- orthorhombic UW9O30 in Pmma, no. 51: DFT-HSE06 crystal density 6.93 g cm⁻³, decomposition energy ΔE_d (compound minus competing phases) 44 meV/atom
- tetragonal SrPbSeIF in P4/nmm, no. 129: optB86b-vdW mean atomic volume 28.7 Å³/atom
- orthorhombic Y2Ta3Ge4 in Pnma, no. 62: DFT-r2SCAN net magnetization 0.00 μB per atom
- monoclinic TlLu7Ge4O20 in Pc, no. 7: DFT-r2SCAN bulk elastic modulus 101 GPa
- Na2Sc2SnS6 in C2/m: DFT-HSE06 computed band gap 2.16 eV
- orthorhombic perovskite GdGaO3: HSE06, on the structure from r²SCAN high-frequency relative permittivity 4.17
- Na2Ca(O2)2 in I-42d: DFT-r2SCAN bulk elastic modulus 59 GPa
- Cs2NaLaI6 in Fm-3m: DFT-HSE06 mean atomic volume 49.9 Å³/atom